Simulation summary

formula & symmetry & case & method & remark & result \\
\hline
ZrGeTe4 & Cmc21 & (041) surface & r2SCAN+rVV10 & - & surface energy 0.3 J/m² \\
Heusler Pd2MnGe & Fm-3m & (331) surface & DFT (r2SCAN) & - & work function 4.7 eV \\
Ba$_{5}$Hf$_{4}$S$_{13}$ & I4/mmm, No. 139 & - & r2SCAN+rVV10 & - & atomic volume 25 Å³ per atom \\
Pb3Zn3WO6(PO4)2 & P321 & - & r2SCANh & - & net spin moment 0.0 Bohr magnetons per atom \\
tantalum digermanide & P6$_{2}$22, No. 180 & - & DFT (r2SCAN) & - & bulk modulus B 164 GPa \\
InAl2F9 & P321 & - & DD-RSH-CAM with spin-orbit coupling & - & calculated DD-RSH-CAM direct–fundamental gap difference E$_{g}$,dir − E$_{g}$ 0.10 eV \\
TiWB2 & Pmc21 & - & DFT (r2SCAN) & - & E$_{f}$ -0.8 eV per atom \\
Ca9Fe2N8 & C2/m & - & DFT (r2SCAN) & - & net spin moment 0.0 Bohr magnetons per atom \\
Ti$_{3}$SnO$_{8}$ & Immm, No. 71 & - & a calculation of effective masses (r2SCAN on HSE06's structure, without spin-orbit coupling) & - & absolute CBM offset between spin channels 0.00 eV; vertical energy gap from the conduction band edge to the next band up 0.57 eV; minimum splitting between the top two valence bands near the VBM 0.51 eV; lowest hole effective mass in any crystal direction 1.62 m0; hole effective mass in the heaviest direction 2.66 m0; depth of the highest opposite-spin valence state below the valence band maximum 0.00 eV \\
(1 0 0)-oriented La$_{2}$W$_{2}$O$_{9}$ surface & P$\bar{1}$, No. 2 & - & DFT (r2SCAN) & - & surface energy 0.6 J/m² \\
LaPtGeSi & Cmcm, No. 63 & - & DFT (r2SCAN) & - & a* minus b* in the CIE L*a*b* colour space -3.3 \\
Hf$_{2}$Sb$_{3}$Te & P2$_{1}$/m, No. 11 & - & Meep, on r2SCAN+rVV10 & - & wire-grid extinction ratio (ER) at λ = 193 nm 17.4 dB; pass-axis transmittance of the wire grid at 193 nm 34 % \\
Mn$_{2}$ZnGa & P4/mmm, No. 123 & - & DFT (r2SCAN) & - & atomic volume 14 Å³ per atom \\
Zr$_{5}$Al$_{3}$C & P6$_{3}$/mcm, No. 193 & - & Meep, on r2SCAN & - & wire-grid extinction ratio (ER) at λ = 365 nm 24.8 dB; pass-axis transmittance of the wire grid at 365 nm 65 % \\
zinc-blende ZnS & F-43m & temperature: 600, bands: hse06, carriers: electrons, doping: 19 & AMSET without the carriers' screening of phonons (r2SCAN's bands fitted to HSE06's, with spin-orbit coupling) & - & electron mobility at 600 K (AMSET) 83 cm²/(V s); electron mobility μ$_{e}$ at 600 K along the second-highest-mobility axis (AMSET) 83 cm²/(V s); ratio of POP to total scattering rate for electrons in the pristine crystal at T = 600 K 96 %; polar optical phonon scattering rate of electrons in the pure crystal at 600 K 91.3 per ps; AMSET-calculated mobility at 600 K for an electron concentration of 10¹⁹ cm⁻³ 60 cm²/(V s); σ (AMSET, n$_{e}$ = 10¹⁹ cm⁻³, T = 600 K) 96 S/cm \\
CaTi$_{2}$SnO$_{6}$ & Amm2, No. 38 & - & the Wannier-Mott model (on r2SCAN's masses and permittivity) & - & Wannier–Mott exciton Rydberg energy Ry* 0.316 eV; exciton radius in the hydrogenic Wannier-Mott model 4.4 angstrom \\
Mg$_{3}$NiO$_{4}$ & R$\bar{3}$m, No. 166 & - & DFT (r2SCAN) & - & E$_{f}$ -2.5 eV per atom \\
Sc$_{2}$Mo & P4/nmm, No. 129 & - & r2SCAN, from the Fermi surface & - & average plasma frequency 2.75 eV \\
MgZn$_{2}$S$_{3}$ & Cmc2$_{1}$, No. 36 & - & perturbation theory (r2SCAN) & - & electronic relative permittivity ε$_{el}$ provided to AMSET 4.8 \\
RbReO4 & I41/a & - & DFT (r2SCAN) & - & r2SCAN high-frequency relative permittivity 2.56 \\
Ca$_{2}$In$_{2}$O$_{5}$ & Pnma, No. 62 & - & DD-RSH-CAM with spin-orbit coupling & - & calculated DD-RSH-CAM direct–fundamental gap difference E$_{g}$,dir − E$_{g}$ 0.00 eV \\
(11$\bar{2}$2)-oriented CaNiZn surface & P$\bar{6}$2m, No. 189 & without spin polarization & DFT (r2SCAN) & - & surface energy 1.0 J/m² \\
La$_{2}$GaP & Cmcm, No. 63 & - & hybrid DFT (HSE06) & without scattering by electrons; metallic, and in good metals electrons carry most of the heat; the lattice part leaves out scattering by electrons, so may be too high & Wiedemann–Franz estimate of the electron thermal conductivity in r2SCAN at 300 K 8.30 W m-1 K-1; lattice thermal conductivity κ$_{a}$ at 300 K (Boltzmann transport, HSE06 hybrid functional) 4.43 W m-1 K-1; κ$_{ph}$,b (300 K, HSE06 BTE) 2.23 W m-1 K-1; lattice part of the thermal conductivity parallel to c at 300 K (Boltzmann transport theory, HSE06 hybrid DFT) 5.17 W m-1 K-1; isotropic average of κ$_{l}$ at 300 K in the absence of isotopic disorder (HSE06 Boltzmann transport calculation) 3.95 W m-1 K-1; κ$_{L}$ along the highest-κ$_{L}$ direction (BTE, HSE06, 300 K) 5.17 W m-1 K-1 \\
GeAs4O12 & Pbcn & (101) surface & DFT (r2SCAN) & - & surface energy 0.6 J/m² \\
Ca$_{2}$Pd$_{3}$O$_{8}$ & C2/m, No. 12 & - & DFT (r2SCAN) & - & net spin moment 0.0 Bohr magnetons per atom \\
SrCoF$_{6}$ & R$\bar{3}$m, No. 166 & - & hybrid DFT (HSE06) & - & frequency of the highest optical mode at Γ calculated with the HSE06 hybrid functional, neglecting LO–TO splitting 637 cm^-1; HSE06-calculated scattering efficiency S of the strongest Raman band above 50 cm⁻¹ 230.0 10⁻⁹ per cm and steradian; total Raman scattering efficiency above 50 cm⁻¹ (HSE06, LO modes excluded) 447.0 10⁻⁹ per cm and steradian; integrated intensity of the strongest Raman mode normalized to the total spectral area, calculated with HSE06 51 %; frequency of the highest-intensity Raman-active mode at the HSE06 level 626 cm^-1 \\
ZnIn2SnP4 & I-42m & - & phonons at Γ and the response to a field (r2SCAN+rVV10) & - & ε$_{static}$ as supplied to AMSET 12.7; effective polar-mode energy E$_{po}$ 41 meV \\
(1 0 0)-oriented Li$_{2}$EuSiSe$_{4}$ surface & I$\bar{4}$2m, No. 121 & - & DFT (r2SCAN) & - & VBM depth below vacuum 4.5 eV \\
Zr3WN6 & Iba2 & wavelength: 430, thickness: 500, diameter: 20, bias: 1.2, gap: HSE06, bands: semilocal & AMSET (on r2SCAN's bands) & - & photodiode electron mobility μ$_{n}$ 21.6 cm²/(V s); μ$_{p}$ in the photodiode 19.1 cm²/(V s) \\
Ca$_{2}$BN & C2/m, No. 12 & - & Boltzmann equation in the hybrid HSE06+D3 & without scattering by electrons; metallic, and in good metals electrons carry most of the heat; the lattice part leaves out scattering by electrons, so may be too high & max/min LTC anisotropy at 300 K (DFT-HSE06 + BTE) 3.77; HSE06 Boltzmann-transport lattice thermal conductivity κ$_{l}$ along the poorest-conducting direction at 300 K 4.23 W m-1 K-1; orientation-averaged phonon thermal conductivity at 300 K calculated with the HSE06 hybrid functional 11.44 W m-1 K-1 \\
Na$_{2}$Zn$_{2}$Si$_{2}$O$_{7}$ & Ama2, No. 40 & - & r2SCANh & - & electronic dielectric constant 2.63; minimum optical phonon frequency at q = 0 66 cm^-1; highest optical phonon frequency for q → 0 including the nonanalytic term 1061 cm^-1 \\
dolomite-type barium titanium borate & - & - & r2SCANh, of the electrons alone, at long wavelengths & - & refractive index anisotropy (Δn) 0.201; refractive index (RI) 1.902 \\